Simulation summary

At the PBEsol level, zinc blende BeO doped with 4.17% Mg on the cation sites (unstressed, disorder represented by a single Be46Mg2O48 quasirandom cell) (remark: not checked against measurements) shows an energy above the wurtzite phase of 17.5 meV per formula unit.
According to r²SCAN, Li/Al co-doped zinc-blende ZnO (8.33% Li and 8.33% Al, as fractions of cation sites) (unstressed, disorder represented by a single Zn40Li4Al4O48 quasirandom cell) (remark: not checked against measurements) has an energy above the wurtzite phase of -1.5 meV per formula unit.
At the LDA level, rock salt AlN with Sr on 4.17% of the cation sites and Hf on 4.17% of the cation sites (stress-free, one quasi-random Al44Sr2Hf2N48 cell) (remark: the same calculation in r2SCAN+rVV10 missed its lab check) shows an energy above the wurtzite phase of 251.8 meV per formula unit.
According to LDA, layered hexagonal phase of AlN containing magnesium at 6.25% and molybdenum at 2.08% of the cation sites, constrained to stay flat (unstressed, disorder represented by a single Al44Mg3MoN48 quasirandom cell) (remark: not checked against measurements) has an energy above the wurtzite phase of 133.9 meV per formula unit.
According to PBEsol, Li/Ta co-doped zinc-blende AlN (8.33% Li and 8.33% Ta, as fractions of cation sites) (unstressed, disorder represented by a single Al40Li4Ta4N48 quasirandom cell) (remark: not checked against measurements) has an energy above the wurtzite phase of 12.1 meV per formula unit.
At the HSE06 on r2SCAN+rVV10 geometries level, Zn0.67Mg0.33O with 12.5% cation-site Al doping compensated by 6.25% cation-site vacancies in the layered-hexagonal (h-BN-type) phase, layers held planar (unstressed, disorder represented by a single Zn23Mg16Al6O48 quasirandom cell) (remark: not checked against measurements) shows an energy above the wurtzite phase of 21.0 meV per formula unit.
At the HSE06 on r2SCAN+rVV10 geometries level, Sr/Ge co-doped zinc-blende AlN (12.5% Sr and 12.5% Ge, as fractions of cation sites) (unstressed, disorder represented by a single Al36Sr6Ge6N48 quasirandom cell) (remark: not checked against measurements) shows an energy above the wurtzite phase of 35.3 meV per formula unit.
At the r2SCAN+rVV10 level, layered hexagonal phase of AlN containing zinc at 25% and molybdenum at 8.33% of the cation sites, constrained to stay flat (unstressed, disorder represented by a single Al32Zn12Mo4N48 quasirandom cell) (remark: not checked against measurements; an electronic state is unsure; a structure has almost no gap, so the k-mesh may be too coarse; a structure wasn't relaxed in its final electronic state) shows an energy above the wurtzite phase of 198.1 meV per formula unit.
According to HSE06 on r2SCAN+rVV10 geometries, layered hexagonal (held flat) ZnO with Na on 4.17% of the cation sites and Al on 4.17% of the cation sites (stress-free, one quasi-random Zn44Na2Al2O48 cell) (remark: not checked against measurements) has an energy above the wurtzite phase of 120.4 meV per formula unit.
At the HSE06 on r2SCAN+rVV10 geometries level, B1-phase ZnO with Na occupying 16.7% and In occupying 16.7% of cation sites (unstressed, disorder represented by a single Zn32Na8In8O48 quasirandom cell) (remark: the same calculation in r2SCAN+rVV10 missed its lab check) shows an energy above the wurtzite phase of 57.9 meV per formula unit.
According to r2SCAN+rVV10, Zn0.67Mg0.33O with 4.17% cation-site In doping compensated by 2.08% cation-site vacancies in the layered-hexagonal (h-BN-type) phase, layers held planar (unstressed, disorder represented by a single Zn29Mg16In2O48 quasirandom cell) (remark: not checked against measurements) has an energy above the wurtzite phase of 15.7 meV per formula unit.
At the HSE06 on r2SCAN+rVV10 geometries level, zinc blende GaN with Li on 16.7% of the cation sites and Ta on 16.7% of the cation sites (stress-free, one quasi-random Ga32Li8Ta8N48 cell) (remark: not checked against measurements) shows an energy above the wurtzite phase of -21.5 meV per formula unit.
At the r²SCAN level, layered hexagonal phase of Al0.75Sc0.25N containing magnesium at 2.08% and zirconium at 2.08% of the cation sites, constrained to stay flat (unstressed, disorder represented by a single Al34Sc12ZrMgN48 quasirandom cell) (remark: not checked against measurements) shows an energy above the wurtzite phase of 114.5 meV per formula unit.
According to PBEsol, layered hexagonal (held flat) GaN with Ca on 12.5% of the cation sites and Sn on 12.5% of the cation sites (stress-free, one quasi-random Ga36Ca6Sn6N48 cell) (remark: not checked against measurements) has an energy above the wurtzite phase of 326.0 meV per formula unit.
According to PBEsol, Mg/Sn co-doped zinc-blende AlN (25% Mg and 25% Sn, as fractions of cation sites) (unstressed, disorder represented by a single Al24Mg12Sn12N48 quasirandom cell) (remark: not checked against measurements) has an energy above the wurtzite phase of 25.8 meV per formula unit.